At the rSCAN level, Cd1 H6 Pt1 (R-3, #148) shows a mean electron mass of 0.34 electron masses.

At the r2SCAN+D3(BJ)-ATM level, Cl3 Ge1 Na1 (R3c, #161) shows a mean electron mass of 0.99 electron masses.

According to HSE06, InAl6P7 (Imm2) (remark: doubtful) has a mean electron mass of 0.33 electron masses.

According to LDA, K1 Na1 Se1 (P4/nmm, #129) has a mean electron mass of 0.23 electron masses.

According to PBEsol, La2 Rb1 Se4 Tl1 (P-6m2, #187) has a mean electron mass of 0.89 electron masses.

At the r2SCAN+D3(BJ) level, ZnAl2SnN4 (I-4) shows a mean electron mass of 0.23 electron masses.

According to LDA, Zn2SnS4 (I-4) has a mean electron mass of 0.19 electron masses.

According to rSCAN, Au1 Hf1 In1 (F-43m, #216) has a mean electron mass of 0.35 electron masses.

According to rVV10, Ca1 Cl4 Sn1 (C2/m, #12) has a mean electron mass of 0.87 electron masses.

According to M11-L, Rb1 Rh1 S2 (R-3m, #166) has a mean electron mass of 0.44 electron masses.

At the r²SCAN level, Cl1 In1 S2 Sr1 (C2/m, #12) shows a mean electron mass of 0.35 electron masses.

At the HISS+SOC level, ilmenite-type calcium metaplumbate (R-3, #148) shows a mean electron mass of 0.40 electron masses.

At the HSE06 level, Ag2 S1 Te2 Ti1 (Cmc21, #36) (remark: doubtful: the cells may differ in a second way, such as a distortion that only some of them made, so their differences needn't come from the stated change) shows a mean electron mass of 0.75 electron masses.

At the PBEsol level, K1 Li2 Rb1 Te2 (P4mm, #99) shows a mean electron mass of 0.24 electron masses.

At the PBEsol+D3(BJ) level, LuFClI (R3m) shows a mean electron mass of 0.63 electron masses.

At the optB88-vdW level, Au1 S2 Sb1 (Pnma, #62) shows a mean electron mass of 0.59 electron masses.

According to SCAN, S1 Se7 Sn3 Ti1 (P3m1, #156) has a mean electron mass of 0.74 electron masses.

According to LDA, Al1 B1 Ga1 P3 (P3m1, #156) has a mean electron mass of 0.39 electron masses.

According to r²SCAN, Bi1 Sc1 Se3 (P21/m, #11) has a mean electron mass of 0.65 electron masses.

At the r2SCAN+D3(BJ) level, Hg2 I2 P1 (P-1, #2) (remark: doubtful) shows a mean electron mass of 0.53 electron masses.

At the r²SCAN level, Mg1 N2 Th1 (Pmmn, #59) shows a mean electron mass of 0.36 electron masses.

According to MS-PBEl, BeGePAs (Cc) has a mean electron mass of 0.34 electron masses.

At the PBEsol level, Na2 S2 Sr1 (P-3m1, #164) shows a mean electron mass of 0.27 electron masses.

According to PBEsol, Cu1 La1 S3 Sn1 (P21/m, #11) has a mean electron mass of 1.16 electron masses.

At the PBEsol level, MgHgZn3Se5 (R3m) shows a mean electron mass of 0.06 electron masses.

According to MGGAC, Cd1 Cl6 P1 Tl1 (P312, #149) has a mean electron mass of 1.62 electron masses.

At the r²SCAN level, Y2Tl2SSe3 (P3m1) shows a mean electron mass of 0.45 electron masses.

At the HSE06 level, Cs2 S2 Se1 (Cmc21, #36) shows a mean electron mass of 0.63 electron masses.

According to TASK, Li2 O4 Pb1 Rb2 (C2/m, #12) has a mean electron mass of 0.67 electron masses.

According to r²SCAN, Mg1 Na2 Se4 Si1 (I-42m, #121) has a mean electron mass of 0.27 electron masses.

According to GLLB-SC, BeZn3S4 (P3m1) has a mean electron mass of 0.24 electron masses.

At the EV93 level, magnesium pyrovanadate (C2/m, #12) (remark: doubtful) shows a mean electron mass of 2.38 electron masses.